Calculated properties

OFR2 gives the Pd(Pt) defect (4-fold site) in Ca2Pt3AlSi4 (#21) (1 of 9 replaced) (remark: doubtful: it includes the strain energy of another functional's geometry) an energy of substitution of 0.4 eV.
GGA-PBEsol gives a neutral H interstitial in Mg2RhIn3 (Pmma) (24-atom cell) an average DOS within approximately ±0.4 eV of the Fermi level of 0.305 states/eV per atom.
MS2 predicts that CaPdO3 (Cmcm) has a harmonic mean of the directional hole effective masses of 2.202 m0.
GGA-PBEsol predicts that the Mg3Y2Au4(10-10) surface (#164) (4.1-Å-thick slab) has a calculated electronic band gap of 0.0 eV.
DFT-LDA predicts that a (100) slab of LaAg2Zn2 (~8 Å thick, indexed on the ordered crystal's axes, outermost Ag replaced by Hg) has an electron work function of 3.9 eV.
r²SCAN predicts that the Na2AuCoO4(0 1 0) surface (#38) (9.0-Å-thick slab) (remark: not the ground state) has a magnetic moment of 0.2 μ_B/atom.
HSE gives Mg2ZnNiO4 (#65) (remark: not the ground state) an average distance between Zn and its 6 nearest neighbours of 2.118 Å.
HLE16 gives the Rb3Mn2Br7(0 0 1) surface (#139) (13.6-Å-thick slab) (remark: not the ground state) an ionization potential (IP) of 6.8 eV.
MACE-MPA-0 (machine-learned potential) gives Ag2Cu3Al2 (#12) a lowest Γ-point phonon frequency excluding acoustic modes (imaginary reported as negative) of 77.08 cm-1.
GGA-PBEsol gives La8SiSb5Bi2 (Ibam) (close pair) an average DOS within approximately ±0.4 eV of the Fermi level of 0.500 states/eV per atom and an E_int of the pair (< 0 for attraction) of -0.024 eV.
GFN1-xTB (tight binding) gives the Sb(Se) defect (next to 1 Mo and 2 Nb) in NbMo3S6Se2 (#6) (1 of 4 replaced) an average DOS within approximately ±0.4 eV of the Fermi level of 0.430 states/eV per atom.
Stillinger-Weber (force field) gives CdHg4SeSTe3 (#6) a shear modulus (VRH average) of 17.43 GPa, a VRH-averaged elastic modulus E of 46.64 GPa, a highest Γ-point phonon frequency of the simulation cell of 318.9 cm-1, a mixing energy relative to CdHg4Se2Te3 and CdHg4S2Te3 in the R3m structure of -0.480 meV/atom, an isotropic Poisson ratio (VRH) of 0.338 and a vL (polycrystal) of 3.057 km s⁻¹.
r²SCAN gives the (0001) surface of Pd3In (P63/mmc) (15.9 Å film) (remark: doubtful) an average DOS within approximately ±0.2 eV of the Fermi level of 0.639 states/eV per atom.
vdW-DF3-opt1 predicts that Mg6SiO8 (#225) has a calculated max. energy gap near EF of 5.031 eV and a calculated E_LUMO − E_HOMO of 5.031 eV.
DFT-LDA predicts that the Pb(Mn) defect in full-Heusler MnCo2Al (25% Pb-doped) has an average DOS within approximately ±0.4 eV of the Fermi level of 0.656 states/eV per atom, a spin polarization around the Fermi energy of 49.22 %, a total magnetization of the cell of 13.03 μB and a largest local magnetic moment (spin contribution) of 2.548 μB.
r2SCAN+rVV10 gives the L10 NiFe(1 1 0) surface (7.0-Å-thick slab) (remark: doubtful: it includes the strain energy of another functional's geometry) a surface formation energy of 2.9 J/m^2.
r2SCAN+D4 predicts that GaTeSiAs (#156) (remark: doubtful) has an effective mass of electrons of 0.12 m0.
HSE predicts that the Ge(C) defect in TaMoC2 (#164) (1 of 18 replaced) has an average DOS within approximately ±0.4 eV of the Fermi level of 0.384 states/eV per atom.
GGA-PBEsol predicts that Al2B6N5P3 (#156) has a shear modulus (VRH average) of 136.6 GPa, a VRH-averaged elastic modulus E of 336.8 GPa, an elastic constant C11 of 382.6 GPa, an elastic constant C12 of 130.6 GPa and an elastic constant C13 of 74.58 GPa.
HSE gives the (10-10) surface of CaMgCu (P-62m) (13.0 Å film) (remark: doubtful: it includes the strain energy of another functional's geometry) a surface formation energy of 0.8 J/m^2.
r²SCAN predicts that BaRhIn2 (Cmcm) has a cell parameter a of 4.533 Å, a b-axis length of 11.49 Å, a lattice constant c of 8.029 Å, a calculated density of 7.460 g/cm^3, an average nearest-neighbor distance of 2.859 Å and a minimum nearest-neighbour distance of 2.801 Å.
N12 gives the PbGeTeO6(11-20) surface (#149) (10.2-Å-thick slab) (remark: doubtful: it includes the strain energy of another functional's geometry) a surface formation energy of 0.8 J/m^2.
HSE predicts that the CdHg4ZnS6(0 1 0) surface (#8) (12.2-Å-thick slab) has a surface formation energy of 0.2 J/m^2.
MEAM (force field) gives Mn4FeNi5 (#10) a shear modulus (VRH average) of 59.12 GPa, a VRH-averaged elastic modulus E of 158.0 GPa, a highest Γ-point phonon frequency of the simulation cell of 278.2 cm-1, an isotropic Poisson ratio (VRH) of 0.337, a vL (polycrystal) of 5.444 km s⁻¹ and an aggregate shear-wave velocity VS of 2.702 km s⁻¹.